Relaxed structures from a DFT study of the reaction Sn-O + HBr → Sn-Br + H-O of one molecule with one Sn-O bond in amorphous SnO2

They can include metastable forms, forms that only their symmetry keeps from distorting, and reference structures, such as a clean host or a free molecule. Many lattices were held, and may come from another functional. Learned potentials proposed many of the starting structures, and made any amorphous part.

A cell of the film with the gas or its products, at a minimum along the reaction's path (1 Br, 1 H, 70 O and 35 Sn atoms), relaxed in r2SCAN+rVV10:
107
Lattice="10.6012 -0.0528 0.2385 -0.0532 11.1189 -0.2633 0.2412 -0.2624 10.9249" pbc="T T T"
H 9.989 0.677 0.237
O 10.385 8.614 0.16
O 6.015 4.073 0.256
O 4.98 7.11 0.424
Sn 0.745 6.986 0.492
O 7.916 7.602 0.497
O 2.595 2.55 0.749
Br 8.19 10.394 0.7
Sn 4.05 4.006 0.783
O 2.291 9.408 0.848
O 5.835 0.699 0.905
Sn 9.681 4.154 1.128
Sn 6.754 2.422 1.443
O 4.727 9.45 1.497
O 0.458 0.309 1.586
O 9.682 6.063 1.8
O 6.648 5.895 1.945
O 3.594 5.485 2.03
O 0.633 3.764 2.144
O 4.984 3.013 2.183
O 8.403 3.122 2.195
Sn 1.511 1.915 2.421
O 1.486 6.985 2.366
Sn 5.041 7.096 2.466
Sn 6.411 10.416 2.463
Sn 8.167 7.14 2.567
Sn 3.141 9.859 2.753
O 3.133 0.75 3.033
O 6.631 8.402 2.96
Sn 1.929 5.083 3.17
O 9.604 8.449 3.185
Sn 10.036 10.518 3.305
O 2.733 3.23 3.445
O 1.27 9.636 3.444
O 8.152 10.958 3.414
O 6.382 1.444 3.45
O 3.551 8.043 3.544
Sn 4.421 2.196 3.889
O 4.962 10.329 3.888
O 0.388 1.208 3.976
O 0.261 5.705 4.114
Sn 0.514 7.801 4.116
O 7.975 6.063 4.298
O 5.14 6.388 4.323
O 5.847 3.593 4.762
O 2.754 5.447 5.022
O 8.993 3.285 5.134
Sn 7.364 2.257 5.207
O 10.115 10.277 5.401
Sn 6.372 5.383 5.455
Sn 3.695 7.244 5.534
Sn 9.343 5.267 5.588
O 4.654 1.344 5.667
O 1.848 8.044 5.675
O 1.847 2.608 5.754
Sn 5.553 10.464 5.76
Sn 0.985 0.852 5.888
O 7.345 0.439 6.013
O 9.952 7.411 6.035
O 2.33 10.716 6.197
O 7.106 9.115 6.42
O 4.486 8.882 6.5
Sn 1.991 4.349 6.613
O 7.775 5.316 6.819
O 5.208 6.407 6.803
Sn 8.702 10.377 6.811
O 10.692 5.024 7.026
O 6.574 2.838 7.189
O 3.904 4.12 7.319
Sn 0.698 7.804 7.365
Sn 4.688 2.244 7.483
O 10.228 0.799 7.586
O 2.365 6.259 7.557
O 5.102 0.089 7.821
Sn 6.193 7.947 7.821
O 9.664 9.123 8.137
Sn 3.036 10.653 8.061
O 2.945 1.647 8.163
O 8.952 3.218 8.366
O 1.177 3.58 8.383
O 7.897 0.304 8.623
O 1.782 9.1 8.636
Sn 3.884 5.669 8.787
O 7.56 6.919 8.92
O 4.573 7.557 8.909
Sn 10.17 4.752 8.993
Sn 7.022 3.357 9.15
O 5.864 5.066 9.145
O 10.304 6.767 9.078
Sn 9.441 1.473 9.282
O 6.772 9.251 9.331
O 5.432 2.01 9.439
O 4.262 10.148 9.68
Sn 6.155 0.056 9.787
Sn 2.036 2.463 9.814
Sn 8.824 8.252 9.762
O 2.123 0.399 9.967
O 3.376 4.105 9.989
O 10.218 -0.095 10.316
O 8.579 4.665 10.397
O 2.712 6.837 10.395
O 7.877 1.96 10.491
O 0.662 4.93 10.558
Sn 1.178 10.004 10.556
O 10.642 2.386 10.725
Sn 4.091 8.396 10.67
Sn 6.93 5.888 10.762

A cell of the film after the reaction (1 Br, 1 H, 70 O and 35 Sn atoms), relaxed in r2SCAN+rVV10:
107
Lattice="10.6012 -0.0528 0.2385 -0.0532 11.1189 -0.2633 0.2412 -0.2624 10.9249" pbc="T T T"
O 10.409 8.634 0.169
O 6.014 4.1 0.291
O 4.961 7.064 0.396
Sn 0.742 7.002 0.519
O 7.884 7.671 0.523
Br 8.415 10.59 0.469
O 2.515 2.708 0.847
Sn 4.043 4.079 0.814
O 2.268 9.433 0.87
O 5.924 0.616 1.001
Sn 9.686 4.161 1.173
Sn 6.751 2.445 1.496
O 4.724 9.377 1.482
O 0.455 0.367 1.68
O 9.684 6.094 1.807
O 6.651 5.946 1.97
O 4.925 2.94 2.138
O 3.617 5.52 2.099
O 8.374 3.19 2.244
O 0.578 3.799 2.264
O 1.481 7.008 2.399
Sn 5.052 7.182 2.44
Sn 6.447 10.448 2.373
Sn 1.491 1.971 2.506
Sn 8.184 7.172 2.578
Sn 3.14 9.892 2.737
O 6.675 8.477 2.921
O 3.117 0.783 3.05
Sn 1.93 5.121 3.214
O 9.615 8.477 3.209
Sn 10.046 10.539 3.342
O 8.223 -0.11 3.51
O 6.399 1.523 3.496
O 2.733 3.27 3.516
O 3.553 8.086 3.547
O 1.285 9.665 3.488
O 4.99 10.379 3.822
Sn 4.419 2.216 3.91
O 0.365 1.23 4.049
O 0.273 5.747 4.17
Sn 0.512 7.841 4.167
O 7.994 6.122 4.322
O 5.188 6.481 4.308
O 5.801 3.63 4.802
O 8.966 3.336 5.144
O 2.779 5.459 5.067
Sn 7.344 2.307 5.256
Sn 6.372 5.423 5.435
O 10.079 10.234 5.405
Sn 3.714 7.267 5.503
Sn 9.342 5.305 5.628
O 4.604 1.333 5.684
O 1.869 8.037 5.709
Sn 5.505 10.479 5.731
O 1.879 2.588 5.812
O 7.313 0.43 5.943
Sn 0.939 0.871 5.957
O 9.979 7.404 6.107
O 2.209 10.696 6.337
O 7.079 9.124 6.425
O 4.488 8.885 6.474
Sn 1.977 4.337 6.652
O 7.744 5.316 6.823
O 5.182 6.399 6.805
Sn 8.635 10.423 6.769
O 10.67 4.983 7.069
O 6.546 2.782 7.229
O 3.896 4.086 7.34
O 9.991 0.961 7.432
Sn 0.766 7.772 7.418
Sn 4.647 2.201 7.52
O 2.32 6.207 7.632
O 5.075 0.078 7.826
Sn 6.185 7.943 7.83
O 9.655 9.139 8.112
O 2.901 1.621 8.239
Sn 3.009 10.658 8.173
O 1.15 3.537 8.433
O 8.92 3.221 8.455
O 7.881 0.301 8.653
O 1.815 9.07 8.705
Sn 3.916 5.64 8.774
H 10.274 10.224 8.805
O 7.568 6.908 8.925
O 4.554 7.542 8.9
Sn 10.169 4.744 9.045
O 5.891 5.053 9.145
O 10.3 6.77 9.112
Sn 6.991 3.329 9.184
O 6.798 9.227 9.339
Sn 9.437 1.455 9.355
O 5.414 1.964 9.495
O 10.607 -0.155 9.717
O 4.328 10.094 9.688
Sn 6.169 0.024 9.811
Sn 8.817 8.249 9.777
Sn 2.019 2.455 9.895
O 3.41 4.088 9.984
O 2.333 0.415 10.229
O 2.706 6.803 10.432
O 7.838 1.954 10.535
O 8.605 4.691 10.471
O 0.683 4.908 10.606
Sn 4.03 8.362 10.667
Sn 1.101 10.132 10.686
O 10.622 2.321 10.801
Sn 6.948 5.896 10.78

A cell of the film after the reaction (1 Br, 1 H, 70 O and 35 Sn atoms), relaxed in r2SCAN+rVV10:
107
Lattice="11.0548 -0.0293 0.2936 -0.033 10.9348 0.0089 0.2999 0.0115 10.9934" pbc="T T T"
O 2.648 1.465 0.285
O 4.925 3.139 0.396
Sn 11.027 5.647 0.385
O 10.315 10.622 0.374
Sn 2.832 3.571 0.562
O 1.971 9.152 0.648
O 7.868 2.903 0.915
O 0.873 4.053 1.021
O 5.943 6.168 1.098
Sn 2.819 7.268 1.054
Sn 3.503 10.586 1.084
Sn 11.033 8.967 1.214
Sn 9.528 1.645 1.367
Sn 6.214 1.779 1.387
O 3.548 5.31 1.447
O 9.284 5.81 1.44
O 0.658 6.99 1.557
Sn 7.684 7.106 1.586
O 9.03 8.689 1.763
O 4.272 8.756 1.778
O 7.912 0.592 2.022
O 0.177 1.288 2.022
O 4.905 0.594 2.396
O 2.659 2.959 2.485
Sn 5.356 4.901 2.521
O 9.763 3.231 2.784
O 2.491 0.23 2.936
Sn 0.717 3.233 2.931
O 6.731 8.335 2.939
O 0.333 9.169 2.913
O 5.57 2.999 2.995
O 7.344 5.456 3.055
O 2.617 7.368 3.115
Sn 8.091 9.852 3.086
Sn 9.246 5.052 3.419
Sn 0.599 0.096 3.647
Sn 3.82 1.699 3.646
O 0.284 5.194 3.636
Sn 0.662 7.223 3.621
Sn 4.588 8.001 3.658
O 4.961 6.058 4.049
O 9.318 7.114 4.008
O 9.612 10.595 4.375
O 0.503 1.976 4.548
O 4.123 9.796 4.503
O 7.132 10.468 4.683
O 3.17 3.108 4.874
O 4.963 1.271 5.345
O 8.076 2.037 5.335
O 9.326 4.453 5.384
O 0.955 8.137 5.398
O 3.637 7.505 5.512
O 6.177 8.097 5.631
O 1.374 10.751 5.554
Sn 8.143 7.284 5.667
Sn 2.646 9.207 5.916
Sn 5.556 10.326 5.856
Sn 8.574 0.255 6.03
O 7.004 5.595 6.011
Sn 7.733 3.656 6.32
O 10.049 6.682 6.442
Sn 4.236 2.817 6.479
Sn 5.098 6.478 6.491
Sn 0.892 1.536 6.575
O 8.472 8.974 6.765
O 0.848 3.46 6.937
O 3.85 4.794 6.92
Sn 10.562 4.794 7.068
O 4.079 9.973 7.149
O 6.86 0.265 7.175
O 2.825 1.661 7.24
O 10.044 0.731 7.321
O 6.008 3.416 7.273
Sn 0.26 7.841 7.324
O 1.032 5.979 7.67
O 1.907 8.876 7.827
O 9.028 3.706 7.88
O 3.779 7.043 7.998
O 6.424 7.003 8.175
O 1.007 0.762 8.577
Sn 2.785 5.351 8.596
Sn 7.809 8.595 8.738
O 4.807 1.717 8.785
O 10.262 9.074 8.751
Sn 3.875 8.827 8.856
O 5.901 9.386 8.893
Br 9.19 6.446 9.018
Sn 6.406 0.377 9.189
Sn 2.816 1.322 9.269
Sn 10.241 0.072 9.382
O 7.332 2.168 9.394
Sn 5.738 3.42 9.399
O 8.243 10.46 9.444
O 2.673 3.445 9.523
O 4.636 5.067 9.553
O 7.184 4.737 9.913
O 3.554 10.46 9.885
Sn 8.808 3.5 9.959
H 10.581 8.184 9.959
O 10.565 4.42 10.057
Sn 5.989 6.487 10.1
O 9.944 1.853 10.34
O 2.143 6.082 10.384
O 4.359 7.665 10.465
O 11.055 7.701 10.696
O 7.437 7.857 10.689
O 5.881 0.346 11.101

A cell of the film after the reaction (1 Br, 1 H, 70 O and 35 Sn atoms), relaxed in r2SCAN+rVV10:
107
Lattice="10.6012 -0.0528 0.2385 -0.0532 11.1189 -0.2633 0.2412 -0.2624 10.9249" pbc="T T T"
O 6.061 4.259 0.113
O 10.362 8.643 0.244
Sn 0.726 6.961 0.308
O 4.99 7.038 0.273
O 2.719 2.306 0.599
Sn 4.288 3.609 0.688
O 2.266 9.409 0.671
O 6.375 0.266 0.949
O 7.698 8.579 0.93
Sn 9.727 4.181 1.163
O 4.716 9.28 1.304
O 0.585 0.359 1.439
O 9.627 6.214 1.643
O 3.726 5.232 1.848
O 6.81 6.002 1.81
Sn 7.327 1.859 1.932
O 5.385 2.616 2.036
O 0.78 3.729 2.079
Sn 6.544 9.928 2.063
O 1.549 6.871 2.2
Sn 1.664 1.886 2.319
Sn 4.991 6.907 2.312
O 8.659 3.192 2.452
Sn 8.187 7.242 2.602
Sn 3.206 9.825 2.588
O 8.346 -0.045 2.68
O 3.261 0.684 2.826
Sn 2.043 4.997 3.032
Sn 10.17 10.557 2.976
O 6.501 8.259 3.16
O 9.632 8.527 3.165
O 2.945 3.135 3.296
O 1.31 9.574 3.267
O 3.602 8.008 3.397
O 5.179 10.46 3.555
Sn 4.624 2.018 3.793
O 0.561 1.133 3.859
O 6.716 1.676 3.928
O 0.172 5.651 3.965
Sn 0.598 7.705 3.959
O 5.028 6.105 4.097
O 7.902 6.332 4.34
O 2.622 5.516 4.904
O 7.912 3.955 5.091
O 5.093 3.526 5.16
Sn 6.309 5.19 5.274
Sn 3.687 7.254 5.377
O 4.448 1.032 5.55
Sn 9.252 5.503 5.571
O 1.802 8.028 5.551
Br 9.909 10.092 5.568
Sn 5.445 10.353 5.582
Sn 7.706 2.075 5.697
O 2.14 2.742 5.831
Sn 0.763 1.313 5.941
O 7.314 0.099 6.048
O 9.612 2.153 6.003
O 10.007 7.356 6.017
O 4.07 9.077 6.141
O 2.034 -0.116 6.508
O 5.122 6.367 6.528
Sn 1.895 4.558 6.568
O 6.841 8.74 6.559
Sn 4.432 2.525 6.881
O 7.641 5.754 6.863
O 10.493 4.859 6.975
O 6.43 2.686 7.31
O 3.748 4.306 7.397
Sn 0.712 7.795 7.363
Sn 8.051 10.09 7.374
O 2.34 6.371 7.486
O 5.192 -0.092 7.797
Sn 6.522 7.152 7.796
Sn 3.101 10.677 7.849
O 10.556 0.822 8.131
O 9.539 8.964 8.199
H 0.691 0.387 8.33
O 3.311 1.692 8.269
O 1.193 3.618 8.327
O 1.797 9.118 8.548
O 8.865 3.104 8.609
O 7.776 0.652 8.714
O 4.739 7.581 8.74
O 5.984 5.232 8.908
Sn 3.845 5.702 8.854
Sn 10.149 4.691 9.026
O 10.577 6.656 9.158
O 7.041 9.468 9.233
Sn 6.938 3.148 9.283
O 7.825 7.072 9.388
O 1.8 0.433 9.581
Sn 9.431 1.328 9.728
Sn 2.115 2.516 9.723
O 4.142 10.222 9.713
Sn 5.998 0.035 9.809
O 5.431 1.931 9.928
O 3.482 4.079 10.037
Sn 8.817 8.73 10.099
O 2.734 6.837 10.246
O 9.695 10.605 10.316
Sn 1.095 10.074 10.432
O 8.723 4.755 10.519
Sn 4.07 8.369 10.497
O 0.771 4.822 10.6
Sn 6.985 5.843 10.726
O 10.779 2.347 10.816
O 8.018 2.053 10.92
